Simulation summary

- HfTaB₄ (P6/mmm, hexagonal), (112̄0) facet, d_slab = 6.2 Å: SevenNet-l3i5 (machine-learned potential) specific surface energy 2.14 J/m²